Computed values

CaMn2O6 (C2/m) by r2SCAN+U -> shear modulus 54.8 GPa, Young's modulus 142 GPa, Poisson ratio 0.30, density 3.85 g/cm³, hydrostatic bulk modulus 112 GPa, universal anisotropy index 0.77
Y₂WIr₃ (P6₃/mmc) by r²SCAN -> shear modulus 81.8 GPa, Young's modulus 216 GPa, Poisson ratio 0.32, density 14.2 g/cm³, hydrostatic bulk modulus 203 GPa, universal anisotropy index 0.55
SrAg₂GeSeS₃ (P1) by r²SCAN -> shear modulus 16.9 GPa, Young's modulus 44.9 GPa, Poisson ratio 0.33, density 4.89 g/cm³, hydrostatic bulk modulus 41.5 GPa, universal anisotropy index 0.61
PdAg₅Au₄ (P4/mmm) by r²SCAN -> shear modulus 30.3 GPa, Young's modulus 84.3 GPa, Poisson ratio 0.39, density 13.9 g/cm³, hydrostatic bulk modulus 130 GPa, universal anisotropy index 1.0
K₃BiO₄ (P1̄) by r²SCAN -> shear modulus 18.1 GPa, Young's modulus 46.9 GPa, Poisson ratio 0.30, density 4.28 g/cm³, hydrostatic bulk modulus 35.9 GPa, universal anisotropy index 1.2
Sc4GaN2S (P-6m2) by r²SCAN -> shear modulus 92.1 GPa, Young's modulus 224 GPa, Poisson ratio 0.21, density 4.26 g/cm³, hydrostatic bulk modulus 130 GPa, universal anisotropy index 0.01
(O₂)Sb(Cl₂)F₆ (P1̄) by r2SCAN+rVV10 -> shear modulus 4.8 GPa, Young's modulus 12.8 GPa, Poisson ratio 0.34, density 3.17 g/cm³, hydrostatic bulk modulus 11.8 GPa, universal anisotropy index 11
Sr₃LaNi₂O₈ (Amm2) by r2SCAN+U -> shear modulus 77.8 GPa, Young's modulus 196 GPa, Poisson ratio 0.26, density 5.98 g/cm³, hydrostatic bulk modulus 134 GPa, universal anisotropy index 0.09
C₅H₈BrIN₂OS (P1̄) by r2SCAN+rVV10 -> shear modulus 6.0 GPa, Young's modulus 15.6 GPa, Poisson ratio 0.30, density 2.40 g/cm³, hydrostatic bulk modulus 11.4 GPa, universal anisotropy index 5.1
SrPt₅Al₂ (Immm) by r²SCAN -> shear modulus 60.1 GPa, Young's modulus 159 GPa, Poisson ratio 0.32, density 13.1 g/cm³, hydrostatic bulk modulus 144 GPa, universal anisotropy index 0.37
BaPdPtO6 (P312) by r²SCAN -> shear modulus 34.1 GPa, Young's modulus 91.3 GPa, Poisson ratio 0.34, density 6.51 g/cm³, hydrostatic bulk modulus 89.0 GPa, universal anisotropy index 0.93
ordered Mn₂Se₂.₅S₀.₅ (C2/m) by r²SCAN -> shear modulus 25.5 GPa, Young's modulus 65.3 GPa, Poisson ratio 0.28, density 5.13 g/cm³, hydrostatic bulk modulus 47.4 GPa, universal anisotropy index 0.68